DFT results

a-SiO2 with a surface OH coverage of 4.1 per nm², reaction O-H* + ZrCl4 → O-ZrCl3* + HCl at a full inhibitor layer of (dimethylamino)trimethylsilane (bound by SiMe3(NMe2) + H* → SiC3H9* + C2H7N; 2.8 per nm²), less one molecule per cell,, at a gas pressure of 10 Pa, in a 1.45 nm² simulation cell; transition-state theory on optB88-vdW//r²SCAN+rVV10 (remark: not checked against measurements; one patch of a glass that a learned potential made; the slab has a lower form; with estimated vibrations); log10 of the net rate per site in s⁻¹ at 150 °C, for this reaction in the absence of competing ones 4.0; log10 of the net rate per site in s⁻¹ at 250 °C, for this reaction in the absence of competing ones 3.5; log10 of the net rate per site in s⁻¹ at 350 °C, for this reaction in the absence of competing ones 3.0